Computed values

r²SCAN run on As4BaCo6 (I4/mmm) finished: density of states within about 0.4 eV of the Fermi level = 0.613 states/eV per atom
HSE run on C2HfNZr2 (P3m1), neutral point defect O(i), 24-atom simulation cell finished: density of states within about 0.4 eV of the Fermi level = 0.119 states/eV per atom
GGA-PBEsol run on Sr2RuNbO6 (Fm-3m), Fe substituting for Ru, 1 in 4 finished: density of states within about 0.4 eV of the Fermi level = 0.372 states/eV per atom, spin polarisation near the Fermi level = -32.42 %, net spin moment of the cell = 2.664 μB, largest spin moment on one atom = 0.878 μB
AM05 run on PtSi3Y2 (P6/mmm), point defect Sb(Si), 1/12 substitution finished: density of states within about 0.4 eV of the Fermi level = 0.336 states/eV per atom
GGA-PBEsol run on BiPd9V2 (P4/mmm), neutral vanadium antisite on the palladium site (site 2 of 4), 24-atom simulation cell finished: density of states within about 0.4 eV of the Fermi level = 1.006 states/eV per atom, spin polarisation near the Fermi level = 22.58 %, net spin moment of the cell = 2.075 μB, largest spin moment on one atom = 0.570 μB
HSE run on FeMn2S4 (Cm), neutral point defect Fe(i), 28-atom simulation cell finished: density of states within about 0.4 eV of the Fermi level = 0.158 states/eV per atom, spin polarisation near the Fermi level = -10.71 %, net spin moment of the cell = 6.163 μB, largest spin moment on one atom = 4.142 μB
GGA-PBEsol run on In4Mg9 (I4/m) finished: density of states within about 0.4 eV of the Fermi level = 0.386 states/eV per atom
EV93 run on CuIr2MgSc4 (R-3m) finished: density of states within about 0.4 eV of the Fermi level = 0.662 states/eV per atom
GGA-PBEsol run on AgIrScZr (F-43m), neutral point defect v(Ag), 32-atom simulation cell finished: density of states within about 0.4 eV of the Fermi level = 0.769 states/eV per atom
rVV10 run on Cr6LaS8 (R-3), point defect P(S) (3-fold site), 1/16 substitution finished: density of states within about 0.4 eV of the Fermi level = 0.437 states/eV per atom
GGA-PBEsol run on Be15Cu16Fe (Fm-3m) finished: density of states within about 0.4 eV of the Fermi level = 0.324 states/eV per atom, spin polarisation near the Fermi level = -20.66 %, largest spin moment on one atom = 1.750 μB
HSE run on rock-salt InAs (Fm-3m), neutral In-on-As antisite, 32-atom cell finished: density of states within about 0.4 eV of the Fermi level = 0.371 states/eV per atom